Simulation summary

Calculations on Cs single atom on pristine 1H-phase MoTe2 monolayer, free-standing with RPBE on r2SCAN+rVV10 geometries (remark: not checked against measurements) yield a cross-layer diffusion barrier starting at the landing site of 7.61 eV and an Eb for penetration through the sheet, from the most stable site of 7.63 eV.